First-principles data

Within r2SCAN+rVV10, tetragonal Cl4HK5 (I4/m) is found to have a crystal density of 1.93 g/cm^3, a ΔE vs. competing phases of 11 meV/atom and an atomisation energy per atom of 3.10 eV atom⁻¹.
Within r2SCAN+U+rVV10, monoclinic CrF4K2 (P21/c) is found to have a crystal density of 3.02 g/cm^3 and a ΔE vs. competing phases of 78 meV/atom.
HfTi2Al (P4/mmm) was studied in DFT-r2SCAN, where its crystal density equals 7.05 g/cm^3, its atomisation energy per atom equals 5.07 eV atom⁻¹ and its density of states at the Fermi level equals 0.95 per eV per atom.
Within DFT-PBE, hexagonal Gd3CHSe2 (P63/mmc) is found to have a crystal density of 7.81 g/cm^3, a ΔE vs. competing phases of 21 meV/atom and an atomisation energy per atom of 5.02 eV atom⁻¹.